Computed values

1. amorphous-phase InGaZnO4, Ga atom (bonded to 4 O; 2.82 Å from the defect) at an O vacancy holding one H (charge -1; as H on metal; the missing O was bonded to 1 In, 1 Ga and 2 Zn; nearest metals Ga at 1.7 Å, Zn at 2.0 Å, Zn at 2.4 Å, In at 3.1 Å and Ga at 3.2 Å): LAK on r²SCAN geometries (remark: such values missed their lab check; a learned potential made the glass; it may ionize in a larger cell; metals trap two of the electrons, and in HSE06 such forms are almost never as stable as charge +1) gallium-71 quadrupolar coupling C_Q -16.8 MHz
2. amorphous Ga-Zn oxide (Ga:Zn = 1:2), Ga atom (bonded to 4 O; 3.44 Å from the defect) at an O vacancy (charge +2; the missing O was bonded to 1 Ga and 2 Zn; nearest metals Zn at 2.5 Å, Zn at 2.5 Å, Ga at 2.9 Å, Ga at 3.1 Å and Ga at 3.4 Å): DFT (r2SCAN) (remark: such values missed their lab check; a learned potential made the glass; includes a lasting rearrangement of the glass; the sign means little, as η is near 1) gallium-71 quadrupolar coupling C_Q 11.5 MHz, EFG asymmetry parameter η 0.96
3. a-In-Ga-O (cation ratio In:Ga = 1:1), Ga atom (bonded to 4 O at 1.81 to 1.85 Å), defect-free, melt-quenched sample 3: DFT (r2SCAN) (remark: such values missed their lab check; a learned potential made the glass; the sign means little, as η is near 1) gallium-71 quadrupolar coupling C_Q -5.8 MHz, EFG asymmetry parameter η 0.92
4. a-InGaZnO (In:Ga:Zn = 3:1:2), Ga atom (bonded to 4 O; 2.51 Å from the defect) at interstitial H (charge +1; as a hydroxyl; nearest metals Zn at 2.5 Å, Ga at 2.5 Å, In at 2.6 Å, In at 2.8 Å and In at 2.9 Å): HSE06 on r²SCAN geometries (remark: such values missed their lab check; a learned potential made the glass; the sign means little, as η is near 1) gallium-71 quadrupolar coupling C_Q 8.4 MHz
5. a-InGaZnO (In:Ga:Zn = 1:4:1), Ga atom (bonded to 4 O; 2.87 Å from the defect) at interstitial H (charge -1; as H on metal; nearest metals Ga at 1.6 Å, Ga at 2.5 Å, In at 2.7 Å, Ga at 2.9 Å and Ga at 3.4 Å): DFT (r2SCAN) (remark: such values missed their lab check; a learned potential made the glass; usually not the lowest form at this charge) gallium-71 quadrupolar coupling C_Q -14.8 MHz, EFG asymmetry parameter η 0.82
6. amorphous-phase Ga2O3, Ga atom (with a share of the trapped electrons; neighbours O at 1.86, 1.92 and 1.94 Å; nearest metal Ga at 2.41 Å; 2.48 Å from the defect) at interstitial H (charge -1; as a hydroxyl; nearest metals Ga at 2.5 Å, Ga at 2.6 Å, Ga at 2.6 Å, Ga at 2.7 Å and Ga at 3.0 Å): DFT (r2SCAN) (remark: such values missed their lab check; a learned potential made the glass; metals trap two of the electrons, and in HSE06 such forms are almost never as stable as charge +1; the sign means little, as η is near 1) gallium-71 quadrupolar coupling C_Q 29.1 MHz, EFG asymmetry parameter η 0.87
7. a-InGaZnO (In:Ga:Zn = 2:3:1), Ga atom (bonded to 4 O; 3.72 Å from the defect) at interstitial H (charge -1; as H on metal; nearest metals Ga at 1.6 Å, Zn at 1.7 Å, Ga at 2.5 Å, Ga at 3.0 Å and In at 3.0 Å): LAK on r²SCAN geometries (remark: such values missed their lab check; a learned potential made the glass; usually not the lowest form at this charge; includes a lasting rearrangement of the glass) gallium-71 quadrupolar coupling C_Q 17.0 MHz
8. a-In-Ga-O (cation ratio In:Ga = 2:1), Ga atom (bonded to 5 O; 3.05 Å from the defect) at interstitial H (charge -1; as a hydroxyl; nearest metals In at 2.4 Å, In at 2.6 Å, In at 2.7 Å, In at 2.8 Å and Ga at 3.1 Å): DFT (r2SCAN) (remark: such values missed their lab check; a learned potential made the glass; metals trap two of the electrons, and in HSE06 such forms are almost never as stable as charge +1) gallium-71 quadrupolar coupling C_Q 15.4 MHz, EFG asymmetry parameter η 0.73
9. a-InGaZnO (In:Ga:Zn = 1:1:4), Ga atom (bonded to 4 O at 1.81 to 1.87 Å) (the lower in coupling of 2 such), defect-free, melt-quenched sample 3: DFT (r2SCAN) (remark: such values missed their lab check; a learned potential made the glass) gallium-71 quadrupolar coupling C_Q -10.9 MHz, EFG asymmetry parameter η 0.55
10. a-InGaZnO (In:Ga:Zn = 1:1:2), Ga atom (bonded to 4 O at 1.83 to 1.90 Å) (the higher in coupling of 2 such), defect-free, melt-quenched sample 5: LAK on r²SCAN geometries (remark: such values missed their lab check; a learned potential made the glass; the sign means little, as η is near 1) gallium-71 quadrupolar coupling C_Q 10.9 MHz
11. a-InGaZnO (In:Ga:Zn = 4:1:1), Ga atom (bonded to 4 O; 3.74 Å from the defect) at interstitial H (charge +1; as a hydroxyl; nearest metals Zn at 2.3 Å, In at 2.6 Å, Ga at 2.7 Å, In at 2.7 Å and In at 2.9 Å): DFT (r2SCAN) (remark: such values missed their lab check; a learned potential made the glass; includes a lasting rearrangement of the glass) gallium-71 quadrupolar coupling C_Q -12.8 MHz, EFG asymmetry parameter η 0.63
12. a-InGaZnO (In:Ga:Zn = 1:3:2), Ga atom (bonded to 5 O; to 4 O without the defect; 2.78 Å from the defect) at an O vacancy (charge +2; the missing O was bonded to 1 In, 1 Ga and 1 Zn; nearest metals Zn at 2.4 Å, In at 2.5 Å, Ga at 2.8 Å, Zn at 3.1 Å and Zn at 3.3 Å): LAK on r²SCAN geometries (remark: such values missed their lab check; a learned potential made the glass) gallium-71 quadrupolar coupling C_Q 33.6 MHz
13. a-Ga-Zn-O (cation ratio Ga:Zn = 5:1), Ga atom (bonded to 4 O at 1.82 to 1.86 Å) (the 3rd highest in coupling of 3 such), defect-free, melt-quenched sample 1: LAK on r²SCAN geometries (remark: such values missed their lab check; a learned potential made the glass) gallium-71 quadrupolar coupling C_Q -8.0 MHz
14. amorphous In-Ga oxide (In:Ga = 3:1), Ga atom (bonded to 5 O; 2.91 Å from the defect) at interstitial H (charge +1; as a hydroxyl; nearest metals In at 2.6 Å, In at 2.7 Å, In at 2.8 Å, Ga at 2.9 Å and In at 3.5 Å): LAK on r²SCAN geometries (remark: such values missed their lab check; a learned potential made the glass) gallium-71 quadrupolar coupling C_Q -17.4 MHz
15. a-InGaZnO (In:Ga:Zn = 3:1:1), Ga atom (bonded to 4 O at 1.84 to 1.90 Å), defect-free, melt-quenched sample 2: HSE06 on r²SCAN geometries (remark: such values missed their lab check; a learned potential made the glass) gallium-71 quadrupolar coupling C_Q -13.8 MHz
16. a-InGaZnO (In:Ga:Zn = 4:2:3), Ga atom (bonded to 4 O; 3.45 Å from the defect) at an O vacancy (charge 0; the missing O was bonded to 1 In, 1 Ga and 1 Zn; nearest metals Ga at 1.5 Å, Zn at 1.6 Å, In at 2.1 Å, In at 3.2 Å and In at 3.4 Å): LAK on r²SCAN geometries (remark: such values missed their lab check; a learned potential made the glass; the sign means little, as η is near 1) gallium-71 quadrupolar coupling C_Q -8.9 MHz
17. a-Ga-Zn-O (cation ratio Ga:Zn = 2:1), Ga atom (bonded to 4 O at 1.80 to 1.93 Å), defect-free, melt-quenched sample 1: LAK on r²SCAN geometries (remark: such values missed their lab check; a learned potential made the glass) gallium-71 quadrupolar coupling C_Q 17.2 MHz
18. a-Ga-Zn-O (cation ratio Ga:Zn = 1:1), Ga atom (neighbours O at 1.81, 1.86, 1.89, 2.06 and 2.13 Å; nearest metal Ga at 2.78 Å; 2.4 Å from the defect) at interstitial H (charge +1; as a hydroxyl; nearest metals Ga at 2.4 Å, Ga at 2.4 Å, Ga at 2.9 Å, Ga at 3.1 Å and Ga at 3.7 Å): HSE06 on r²SCAN geometries (remark: such values missed their lab check; a learned potential made the glass) gallium-71 quadrupolar coupling C_Q 21.5 MHz, EFG asymmetry parameter η 0.24
19. a-Ga-Zn-O (cation ratio Ga:Zn = 1:5), Ga atom (with a share of the trapped electrons; neighbours O at 1.82, 1.89 and 2.00 Å; nearest metal Zn at 2.39 Å; 3.39 Å from the defect) at interstitial H (charge -1; as a hydroxyl; nearest metals Ga at 2.4 Å, Zn at 2.5 Å, Zn at 2.5 Å, Zn at 2.6 Å and Zn at 3.0 Å): LAK on r²SCAN geometries (remark: such values missed their lab check; a learned potential made the glass; it may ionize in a larger cell; metals trap two of the electrons, and in HSE06 such forms are almost never as stable as charge +1; includes a lasting rearrangement of the glass; the sign means little, as η is near 1) gallium-71 quadrupolar coupling C_Q 27.0 MHz, EFG asymmetry parameter η 0.90
20. a-InGaZnO (In:Ga:Zn = 2:1:1), Ga atom (bonded to 4 O at 1.81 to 1.91 Å), defect-free, melt-quenched sample 2: r²SCAN with semicore states (remark: such values missed their lab check; a learned potential made the glass) gallium-71 quadrupolar coupling C_Q -25.0 MHz
21. a-InGaZnO (In:Ga:Zn = 1:3:6), Ga atom (bonded to 4 O; 3.97 Å from the defect) at an O vacancy holding one H (charge -1; as H on metal; the missing O was bonded to 1 Ga and 3 Zn; nearest metals Ga at 1.7 Å, Zn at 2.0 Å, Zn at 2.7 Å, Zn at 3.1 Å and Zn at 3.2 Å): DFT (r2SCAN) (remark: such values missed their lab check; a learned potential made the glass; it may ionize in a larger cell; metals trap two of the electrons, and in HSE06 such forms are almost never as stable as charge +1) gallium-71 quadrupolar coupling C_Q 20.6 MHz, EFG asymmetry parameter η 0.43
22. a-In-Ga-O (cation ratio In:Ga = 1:2), Ga atom (bonded to 4 O at 1.83 to 1.88 Å), defect-free, melt-quenched sample 2: DFT (r2SCAN) (remark: such values missed their lab check; a learned potential made the glass) gallium-71 quadrupolar coupling C_Q 12.5 MHz, EFG asymmetry parameter η 0.83
23. a-InGaZnO (In:Ga:Zn = 2:1:3), Ga atom (bonded to 5 O; to 4 O without the defect; 2.77 Å from the defect) at interstitial H (charge +1; as a hydroxyl; nearest metals Zn at 2.3 Å, Zn at 2.3 Å, Zn at 2.7 Å, Zn at 2.7 Å and Ga at 2.8 Å): DFT (r2SCAN) (remark: such values missed their lab check; a learned potential made the glass) gallium-71 quadrupolar coupling C_Q 12.8 MHz, EFG asymmetry parameter η 0.56